DFT results

r²SCAN run on rhombohedral WSc₂B₆ [R3̄m] finished: electrical resistivity of a square nanowire 8 nm wide at 300 K (r2SCAN) = 47.9 micro-ohm cm
r²SCAN run on hexagonal SnTi₂Hf₃B₈ [P6̄m2] finished: electrical resistivity of a square nanowire 8 nm wide at 300 K (r2SCAN) = 27.1 micro-ohm cm
r²SCAN run on CaMgAg5 [I-4m2] finished: electrical resistivity of a square nanowire 8 nm wide at 300 K (r2SCAN) = 24.5 micro-ohm cm
r²SCAN run on hexagonal Be₃CoV₃B₂ [P6̄2m] finished: electrical resistivity of a square nanowire 8 nm wide at 300 K (r2SCAN) = 80.1 micro-ohm cm
r²SCAN run on hexagonal PbSc₂N [P6₃/mmc] finished: electrical resistivity of a square nanowire 8 nm wide at 300 K (r2SCAN) = 26.6 micro-ohm cm
r²SCAN run on tetragonal BeTbGeH [P4/nmm] finished: electrical resistivity of a square nanowire 8 nm wide at 300 K (r2SCAN) = 109.6 micro-ohm cm
r²SCAN run on trigonal Nb₅Sc₄C₄N₅ [P3̄m1] finished: electrical resistivity of a square nanowire 8 nm wide at 300 K (r2SCAN) = 80.5 micro-ohm cm
r²SCAN run on In6GaSnO12 [R-3] finished: electrical resistivity of a square nanowire 8 nm wide at 300 K (r2SCAN) = 74.8 micro-ohm cm